monoclinic zirconia, Cl–Al defect pair (Cl(O)–Al(Zr)), charge -1, spin 1/2, on the O site with 3 Zr at a mean 2.09 Å, about C1 symmetry, nucleus: Cl with 1 Al at 2.33 Å and 2 Zr at 2.52 to 2.53 Å, part of the defect, 2.52 Å from the atom with the most spin by DD-PBE0 on HSE06 geometries (remark: the isotropic part lacks core polarization) → isotropic hyperfine parameter A_iso of chlorine-35 -0.42 MHz, axial part b of the chlorine-35 hyperfine interaction (where A∥ = a + 2b) 0.59 MHz
4H-silicon carbide, Sc–Cl defect pair (Sc(Si)–Cl(C)), 4H polytype, charge +1, spin 1/2, on the quasi-cubic site of C and the quasi-cubic site of Si, about Cs symmetry, nucleus: Cl with 3 Si at 2.24 to 2.53 Å and 1 Sc at 2.49 Å, part of the defect, 2.53 Å from the atom with the most spin by HSE06 (remark: the isotropic part lacks core polarization; in a test radical the isotropic part was over 25% off the all-electron value) → isotropic hyperfine parameter A_iso of chlorine-35 81.3 MHz, axial part b of the chlorine-35 hyperfine interaction (where A∥ = a + 2b) 1.53 MHz